Computed values

r2SCAN+rVV10//rev-vdW-DF2 predicts that CH3NHCH2 adsorbed on Si-terminated CoSi2(111) (remark: the same calculation in rev-vdW-DF2 missed its lab check) has a formation energy (gas-phase references: CH4, NH3, H2) of 1.41 eV.

RPBE//rev-vdW-DF2 predicts that Al3Sc(111) slab with Al/Sc termination carrying adsorbed Al(CH3CH(CH2)CH3)I2 (remark: the same calculation in rev-vdW-DF2 missed its lab check; some starts fell apart, so it may be short-lived) has an adsorption energy E_ads (negative = bound) of -0.97 eV and a reaction energy to form it from solid aluminum and gaseous CH4, HI and H2 of 0.27 eV.

r2SCAN+rVV10 predicts that polar orthorhombic (Pca21) Hf0.5Zr0.5O2 with La on 6.25% of the cation sites, compensating vacancies on 1.56% of the O sites and uncompensated vacancies on 3.12% of the O sites (stress-free, one quasi-random Hf15Zr15La2O61 cell) has an average QTAIM atomic charge of La of 2.04 e, an average QTAIM atomic charge of Hf of 2.70 e, an average QTAIM atomic charge of Zr of 2.56 e and an average QTAIM atomic charge of O of -1.36 e.

r2SCAN+rVV10 gives the band of the antisymmetric deformation of GeH3 bonded to Si (2 modes per cell) at the reacting site after the step GeH4(g) → GeH3* + H* (at the two atoms of one dimer (bare Si and bare Si)) on clean Si0.25Ge0.75(001)-2×1 (simulation cell of 2.5 nm²) (remark: the product may have lower forms) an intensity-weighted average harmonic wavenumber of 877 1/cm and a harmonic wavenumber after deuteration (H → D) of 623 1/cm.

HSE06 on r2SCAN+rVV10 geometries predicts that polar Pca2₁ HfO2 containing Sr on 3.12% of cation sites together with compensating O-site vacancies on 1.56% of O sites ((111) thin film, in-plane biaxial strain -3%, one Hf31SrO63 quasirandom supercell, homogeneous ferroelectric switching along the Pbcm path in which O²⁻ penetrates the cation planes) has a calculated band gap (at the transition state) of 5.0 eV.

transition-state theory on rev-vdW-DF2//r2SCAN+rVV10 predicts that the etch step (*N)2(*NH)SnF + H2O(g) → (*N)2SnF(OH)···*NH2 (H2O adding across the Sn-N back bond (to *NH); Sn in place of the reacting Si atom) on β-Si3N4(0001) with 6.0 NH2 and 6.0 NH per nm² (1.50 nm² cell) (remark: r2SCAN+rVV10 missed its lab check on barriers) has a log10 of the reaction rate per free site in s⁻¹ from the gas phase at 1 Torr and 25 °C of -0.5, a log10 of the reaction rate per free site in s⁻¹ from the gas phase at 1 Torr and 250 °C of 0.4, a log10 of the reaction rate per free site in s⁻¹ from the gas phase at 1 Torr and 600 °C of 0.9, a log base 10 of the per-second reaction rate constant of the adsorbed species at 25 °C of 5.1, a log base 10 of the per-second reaction rate constant of the adsorbed species at 250 °C of 8.6 and a log base 10 of the per-second reaction rate constant of the adsorbed species at 600 °C of 10.5.

RPBE//rev-vdW-DF2 predicts that the reaction CH2NC(CH3)NC* → CHNC(CH3)NC* + H* on Ru(0001) (remark: not checked against measurements) has a reaction energy for separately adsorbed reactants and products of -0.25 eV.

ωB97M-V/SMD//B3LYP-D4 predicts that the oxidation of the Si–H bond in SiF3-H by peracetic acid in aqueous solution (reactants plus 3 explicit H2O, etchant conc. 1 M, multistep oxidative route) (remark: this method missed its lab check; B3LYP-D4 and ωB97M-V disagree, so the saddle may be misplaced; probably too high, as this functional overestimates saddles with a long O-O bond) has an electronic part (gas phase) of the Gibbs activation barrier at 25 °C of 48.4 kJ mol⁻¹, a continuum solvation contribution to the Gibbs energy of activation at 25 °C of -27.0 kJ mol⁻¹, a zero-point energy contribution to the Gibbs free energy of activation at 25 °C of 0.9 kJ mol⁻¹, a thermal enthalpy part of the Gibbs energy barrier at 25 °C of -0.8 kJ mol⁻¹ and a -TΔS term in the Gibbs free energy barrier at 25 °C of 52.7 kJ mol⁻¹.